Calculated properties

otherwise H-covered Ge(110), reaction GeH3* + H* → GeH2* + H2(g) (elimination from an adsorbed fragment; the group's H leaves with the other site's H) at two bonded surface atoms (Ge-GeH3 and Ge-H), 1.36 nm² cell | r²SCAN+rVV10 (remark: not checked against measurements) | energy of reaction to the separated products, best of the sites examined: 1.46 eV